{"compound": "NbWTa2Te8", "space_group": "Pmm2, orthorhombic", "system": "at the lattice parameters of NbWRe2Te8", "method": "r²SCAN+rVV10", "average nearest-neighbor distance [Å]": 2.752, "average distance from the Ta site to its 8 nearest neighbors [Å]": 2.939}
{"compound": "V2RhCo", "space_group": "P4/mmm, tetragonal", "system": "at the lattice parameters of V2RhPt", "method": "LDA", "DOS within ~0.2 eV of E_F [states/eV per atom]": 1.323, "average electron speed at the Fermi level [10⁵ m/s]": 3.063}
{"compound": "C10H10Br2N2Pd", "space_group": "C2/m, monoclinic", "system": "-3% (100) biaxial strain", "method": "TASK", "theoretical band gap [eV]": 2.51}
{"compound": "VWFe4", "space_group": "F-43m", "method": "optB88-vdW", "remark": "doubtful", "net magnetization [μB per atom]": 0.77}
{"compound": "TiMn2Fe5", "space_group": "I4/mmm, tetragonal", "system": "-1.5% (001) biaxial strain", "method": "r2SCAN", "remark": "doubtful", "DOS within ~0.2 eV of E_F [states/eV per atom]": 0.717, "spin polarisation near the Fermi level [%]": -41.42, "largest atomic spin magnetic moment [Bohr magnetons]": 3.551, "elastic strain energy [meV per atom]": 4.312, "mean biaxial stress (tension positive) [GPa]": -3.929}
{"compound": "ZrTe2", "space_group": "P63mc, hexagonal", "system": "under uniaxial strain of +2.4% in the [11-20] direction", "method": "HSE06+D3(BJ)", "DOS within ~0.2 eV of E_F [states/eV per atom]": 0.139}
{"compound": "In5BN5As", "space_group": "Cm, monoclinic", "method": "PBEsol", "DOS within ~0.4 eV of E_F [states/eV per atom]": 0.089}
{"compound": "Ge4Si3C", "space_group": "R3m, rhombohedral", "system": "-3% (11-20) biaxial strain", "method": "PET-OMat-S (machine-learned potential)", "atomic volume [A^3/atom]": 18.7}
{"compound": "CSe2", "space_group": "P-3m1, trigonal", "method": "rev-vdW-DF2", "DOS within ~0.2 eV of E_F [states/eV per atom]": 0.618, "average electron speed at the Fermi level [10⁵ m/s]": 5.816, "ΔE relative to Cmce [meV per atom]": 597.2}
{"compound": "W8Pt", "space_group": "I4/mmm, tetragonal", "system": "at 4 GPa", "method": "optB88-vdW", "DOS within ~0.2 eV of E_F [states/eV per atom]": 0.814}
{"compound": "YGeTaO6", "space_group": "P42nm, tetragonal", "system": "at the lattice parameters of ScGeTaO6", "method": "revPBE0", "theoretical direct band gap [eV]": 5.252}
{"compound": "BaBi2Al2O7", "space_group": "R32", "method": "HSE06+BSE", "E_B of the lowest-lying direct exciton [eV]": 0.756, "E_opt (first bright exciton) [eV]": 3.914, "refractive index at 589 nm including excitonic effects": 2.023}
{"compound": "CdO", "space_group": "Fm-3m, cubic", "system": "+1.6% biaxial strain parallel to (001), zero out-of-plane strain", "method": "optB88-vdW", "DOS within ~0.2 eV of E_F [states/eV per atom]": 0.237, "average electron speed at the Fermi level [10⁵ m/s]": 2.136}
{"compound": "TaPt4S7Se3", "space_group": "P3m1, trigonal", "method": "r²SCAN+D3(BJ)", "lattice constant a [Å]": 3.559, "unit-cell edge length c [Å]": 27.05, "density [g/cm^3]": 7.963, "average nearest-neighbor distance [Å]": 2.432, "minimum first-shell distance around Se [Å]": 2.472, "distance from Se to its farthest first-shell neighbor [Å]": 2.613}
{"compound": "ordered Hf0.75Zr0.25PdGe", "space_group": "Cm, monoclinic", "method": "r2SCAN", "DOS within ~0.4 eV of E_F [states/eV per atom]": 0.240}
{"compound": "Ta8Ni3Pt", "space_group": "I4122, tetragonal", "method": "PET-OMat-S (machine-learned potential)", "aggregate shear-wave velocity V_S [km s⁻¹]": 2.254, "Debye temperature (elastic) [K]": 297.7}
{"compound": "ordered CoPSe0.75S0.25", "space_group": "R3, rhombohedral", "system": "at the lattice parameters of Rh4P4Se3S", "method": "SCAN", "harmonic mean of the directional hole effective masses [m0]": 0.429}
{"compound": "In3Sb2As", "space_group": "I4/mmm, tetragonal", "system": "under uniaxial strain of +0.8% in the [110] direction", "method": "MS-PBEl", "DOS within ~0.2 eV of E_F [states/eV per atom]": 0.563}
{"compound": "27H-SiC", "system": "under uniaxial strain of +1% in the [11-20] direction", "method": "HSE06", "theoretical band gap [eV]": 2.75, "experiment": "unstrained SiC (α, P63mc): band gap 2.99 eV (300 K)"}
{"compound": "Co4PdAl5", "space_group": "P4/mmm, tetragonal", "method": "PBEsol+DMFT", "largest lasting magnetic moment of any d shell in the paramagnetic regime [Bohr magnetons]": 0.153, "highest instantaneous on-site magnetic moment of the d electrons [Bohr magnetons]": 1.321, "quasiparticle mass enhancement 1/Z": 1.313}
{"compound": "Sc3Ni2Ag3", "space_group": "P-62m, hexagonal", "method": "PBEsol", "E_f [eV/atom]": -0.38}
{"compound": "chalcopyrite ZnSnP2", "method": "PBEsol", "atomic volume [A^3/atom]": 22.3}
{"compound": "Mg3TaSe4", "space_group": "Cmmm, orthorhombic", "method": "LAK", "DOS within ~0.2 eV of E_F [states/eV per atom]": 0.450}
{"compound": "CsMg3CdAs3", "space_group": "Pmm2, orthorhombic", "method": "PBEsol", "E_f [eV/atom]": -0.56}